DFT results

compound  symmetry  method  mean bond length at the La site for 6-fold coordination [Å]
MoLaN₃  P2₁/m  HSE06 hybrid DFT  2.498